| crystal | space group | system | theory | remark | result |
|---|---|---|---|---|---|
| the reaction CH3CHCH* → CH3CHC* + H* on Co(0001) | - | - | harmonic transition-state theory on optB88-vdW//rev-vdW-DF2 | the same calculation in rev-vdW-DF2 missed its lab check on barriers | log10 of the forward rate constant in s⁻¹ (200 °C) 11.1; log10 of the forward rate constant in s⁻¹ (300 °C) 11.4; log10 of the forward rate constant in s⁻¹ (400 °C) 11.7; log10 of the backward rate constant in s⁻¹ (300 °C, per site at unit coverages) 8.3 |
| pristine Cu(100) | - | recoil ejection of Cu from the surface, E$_{recoil}$ = 5.133 eV, directed along the outward normal, on the topmost Cu (8 Cu–Cu bonds to the slab), A$_{cell}$ = 1.01 nm², T = 0 K, single run | r2SCAN molecular dynamics | may be off, as the trajectory didn't conserve energy well | gain in potential energy (at 14.52 fs) 0.52 eV; gain in potential energy (at 26.84 fs) 1.22 eV; gain in potential energy (at 43.21 fs) 2.08 eV; gain in potential energy (at 61.96 fs) 2.90 eV; gain in potential energy (at 80.26 fs) 3.49 eV; gain in potential energy (at 106.56 fs) 4.10 eV |
| clean Ru(0001) surface versus an a-HfO$_2$ surface with 6.7 OH groups per nm² | - | initial uptake of trichloro(cyclopentadienyl)hafnium after the inhibitor (dimethylamino)trimethylsilane (100 Pa; a full layer wherever it stays), under 10 Pa of precursor | transition-state theory on optB88-vdW//r2SCAN+rVV10 (no better than guessing on published processes) | r2SCAN+rVV10 missed its lab check on sticking probabilities; first steps on ideal surfaces, not a film's selectivity; one patch of a glass that a learned potential made; the limits are for a further step that takes 1 s or no time; this approach missed its lab check on selectivity; uptake on HfO2 is rough; uptake on Ru(0001) is rough | lower limit of log10 of the uptake rate on Ru(0001) over that on HfO2 (150 °C) -1.7; lower limit of log10 of the uptake rate on Ru(0001) over that on HfO2 (250 °C) -1.7; upper limit of log10 of the uptake rate on Ru(0001) over that on HfO2 (150 °C) 0.4; upper limit of log10 of the uptake rate on Ru(0001) over that on HfO2 (250 °C) 0.3 |
| CH$_3$NH* dissociation into CH$_3$* and NH* on the Co/Si-terminated CoSi$_2$(110) surface | - | - | RPBE//rev-vdW-DF2 | - | activation barrier from the adsorbed reactant 2.16 eV |
| GaN | - | Cu dopant on a Ga site, N↑ − N↓ equivalent to 1 μB at q = -1 and 0 μB at q = -2 | HSE06 | - | transition level above valence band (-1/-2) 2.90 eV; transition level below conduction band (-1/-2) 0.31 eV |
| titanium impurity in the Σ = 5 (001) twist grain boundary of bcc molybdenum | - | on Mo sites, solute coverage 2.01 atoms/nm² | LAK + Landauer transport | the same calculation in r2SCAN missed its lab check on pure metals' clean boundaries; the solute hardly binds there; the solute's site lies off the boundary plane; may not be converged | specific resistance added to the clean boundary's 0.080 fΩ m²; specific resistance 1.27 fΩ m²; mean electron reflection probability 60.3 %; Landauer conductance per area 0.4751 ×10¹⁵ S/m² |
| gas-phase reaction Ge(OEt)4 + HF → GeF(OEt)3 + EtOH | - | - | transition-state theory on PBE0-D3(BJ) | not checked against measurements; the barrier from the reactants' complex may be much higher | log10 of the rate per molecule in s⁻¹ under 100 Pa of the co-reactant (200 °C) 0.1; log10 of the rate per molecule in s⁻¹ under 100 Pa of the co-reactant (300 °C) 0.6; log10 of the rate per molecule in s⁻¹ under 100 Pa of the co-reactant (400 °C) 1.0 |
| substrate-free ZrO$_2$ film with a thickness of 10 cation layers, cut parallel to the (111) plane of the polar Pca21 crystal | - | polarization along c, per 46 Å² cell: 4 H$_2$O on each side, 1 H⁺ removed from the positive side and added to the negative side | r2SCAN on r2SCAN+rVV10 geometries | not checked against measurements | surface energy (mean of both faces, relative to the crystal and free H2O at 0 K) -0.34 J/m2; energy relative to the bulk monoclinic (P21/c) phase and free H2O at 0 K 1.7 meV per cation; energy of the crystal that it was cut from relative to the bulk monoclinic (P21/c) phase 50.0 meV per cation; energy change from the bare film (per cell, taking up H2O, negative if favorable) -10.432 eV |
| Al | Fm-3m | free-standing 0.42 nm thick (110) film, 3 atomic layers, 300 K, current along [1-10] | RPBE on rescaled r2SCAN geometries | not checked against measurements | ballistic conductance per width (Fermi level shifted by -0.2 eV) 8.68 G₀/nm; ballistic conductance per width (Fermi level shifted by -0.1 eV) 9.14 G₀/nm; ballistic conductance per width (Fermi level shifted by +0.1 eV) 9.61 G₀/nm; ballistic conductance per width (Fermi level shifted by +0.2 eV) 9.91 G₀/nm |
| bixbyite Y$_2$O$_3$ | - | F dopant on an O site, global-minimum configuration found for each charge state | r²SCAN | not checked against measurements | lowest principal value of the elastic dipole (positive if it expands the crystal) (charge -1, Fermi level at the valence band top) 4.7 eV; middle principal value of the elastic dipole (positive if it expands the crystal) (charge -1, Fermi level at the valence band top) 5.9 eV; highest principal value of the elastic dipole (positive if it expands the crystal) (charge -1, Fermi level at the valence band top) 6.1 eV |
| clean TiN(100) | - | reaction [C4H9S]* + MoF6 → F* + [C4H9S]MoF5 at a full inhibitor layer of butanethiol (bound by BuSH → C4H9S* + ½ H2; 5.6 per nm²), less one molecule per cell,, 1.78 nm² surface unit cell, gas-phase pressure of 10 Pa | transition-state theory on optB88-vdW//r2SCAN+rVV10 | not checked against measurements; from a constrained structure, not a true saddle; the adsorbed precursor is ionized, so this holds only at about one per cell; the products lie above the transition state; the reference layer relaxed to a lower form; the top may be a constrained point on the way into the layer; with estimated vibrations | log10 of the net rate per site in s⁻¹, ignoring competing reactions (250 °C) -10.8; log10 of the net rate per site in s⁻¹, ignoring competing reactions (400 °C) -3.8; log10 of the net rate per site in s⁻¹, ignoring competing reactions (550 °C) 0.7 |
| amorphous oxide with a metal composition of In:Ga:Zn = 5:1:6 | - | In atom (bonded to 6 O; 2.61 Å from the defect) at interstitial H (charge -1; as a hydroxyl; nearest metals Zn at 2.4 Å, In at 2.6 Å, In at 2.8 Å, In at 2.9 Å and In at 3.1 Å) | HSE06 on r2SCAN geometries | such values missed their lab check, which had only other elements; a learned potential made the glass; metals trap two of the electrons, and in HSE06 such forms are almost never as stable as charge +1; includes a lasting rearrangement of the glass | quadrupole coupling C_Q of ¹¹⁵In -271 MHz |